DFT results

## NbPd2 (Immm), (010) surface, 5.9 Å film
GGA-PBEsol results
density of states within about 0.2 eV of the Fermi energy: 1.344 states/eV per atom

## Ti3In2Se6(010) slab (C2/m), 16.0 Å thin film
GGA-PBEsol results
density of states within about 0.2 eV of the Fermi energy: 0.516 states/eV per atom